The reaction Si-C + HBr → Si-Br + H-C of one molecule with one Si-C bond in hydrogenated amorphous silicon carbide (SiC:H) with 42% H (modelled as Si40C44H60) (at one 1.88 Å bond picked as typical, with the attacked Si bonded to 4 C, and the leaving C to 2 H and 2 Si at angles of 107°, 108° and 111° to the bond) was studied in r2SCAN on r2SCAN+rVV10 geometries (remark: barely checked against measurements; the glass is a bond-switching model; probably about 0.2 eV too low, to judge by coupled cluster on molecules; a higher saddle may lie on the way), where its transition-state energy (relative to the free gas and the empty glass) equals 2.38 eV and its activation barrier (from the molecule's lowest state beside the bond) equals 2.34 eV. A defect pair of magnesium substituting for aluminum and nitrogen substituting for oxygen in theta-Al2O3 (charge +1, spin 1/2, on the O site with 3 Al at a mean 1.83 Å and the Al site with 6 O at a mean 1.93 Å, about C1 symmetry, nucleus: N with 1 O at 1.38 Å and 2 Al at 1.91 to 2.10 Å, part of the defect and with the most spin) was studied in HSE06 hybrid DFT, where its net p spin on the atom (in its PAW sphere) equals 0.481 electrons.